Simulation summary

## rhombohedral RhPd2Pt2 (space group R-3m)
r²SCAN results
Curie temperature: 353 K

## BaFe12O19 (space group P63/mmc)
r²SCAN results
Curie temperature: 698 K
mean field temperature: 1020 K
Curie Weiss temperature: -1250 K
magnon bandwidth: 183 meV
spin wave stiffness: 511 meV Å²
exchange stiffness: 12 pJ/m
measured: Curie temperature 450 °C (ceramic)

## orthorhombic LaCo2Si (space group Cmcm)
r²SCAN results
Curie temperature: 518 K
spin wave stiffness: 4890 meV Å²
exchange stiffness: 11 pJ/m

## rhombohedral Ag6MnCl12 (space group R-3)
r²SCAN results
Curie temperature: 214 K
mean field temperature: 274 K
Curie Weiss temperature: 274 K

## Eu4OCl6 (space group P63mc)
r²SCAN+U results
Curie temperature: 7.1 K
mean field temperature: 13 K
Curie Weiss temperature: 13 K
magnon bandwidth: 1.6 meV
spin wave stiffness: 1.9 meV Å²
exchange stiffness: 0.08 pJ/m

## Ba2YO4 (space group I4/mmm)
r²SCAN results
Curie temperature: 60 K

## monoclinic Ba2Cu2SbO6 (space group C2/m)
r²SCAN results
Curie temperature: 38 K
spin wave stiffness: 140 meV Å²
exchange stiffness: 0.35 pJ/m

## trigonal Bi4VTe7 (space group P-3m1)
r²SCAN+rVV10 results
Curie temperature: 75 K